Simulation summary

orthorhombic HgSi6O12 [Cmc21, #36] by DFT-r2SCAN -> magnetic moment 0.00 Bohr magnetons per atom
TaNiPt2 [Pmmn] by DFT-r2SCAN -> magnetic moment 0.00 Bohr magnetons per atom
hexagonal TaNb3N4 [P-6, #174] by DFT-r2SCAN -> magnetic moment 0.00 Bohr magnetons per atom
monoclinic Hf3Ta3C5 [Cm, #8] by DFT-r2SCAN -> magnetic moment 0.00 Bohr magnetons per atom
tetragonal Ba38O39 [I4/m, #87] by DFT-r2SCAN (remark: the magnetic order is undecided) -> magnetic moment 0.01 Bohr magnetons per atom
orthorhombic Ti4BeGe5Sb2 [Amm2, #38] by DFT-r2SCAN -> magnetic moment 0.00 Bohr magnetons per atom
cubic Mg7Si2As2 [Fd-3m, #227] by r2SCAN+rVV10 -> magnetic moment 0.00 Bohr magnetons per atom
rhombohedral Mg3ZnSc8Se16 [R3m, #160] by r2SCAN+rVV10 -> magnetic moment 0.00 Bohr magnetons per atom
Ba4Y2Au2ThO8 [C2/m] by DFT-r2SCAN -> magnetic moment 0.00 Bohr magnetons per atom
tetragonal Pt2ZnAl [P4/mmm, #123] by DFT-r2SCAN -> magnetic moment 0.00 Bohr magnetons per atom
Zn2SiO4-IV by DFT-HSE06 -> magnetic moment 0.00 Bohr magnetons per atom
rhombohedral Ti3Co4Ga [R-3m, #166] by DFT-r2SCAN -> magnetic moment 0.38 Bohr magnetons per atom